Within isotropic Eliashberg theory in PBEsol, Ir2ZnB2 in I4/mmm, #139 is found to have an isotropic Eliashberg Tc of 0.0 K.
Within r2SCAN+rVV10, cubic KSF is found to have a static dielectric constant of 5.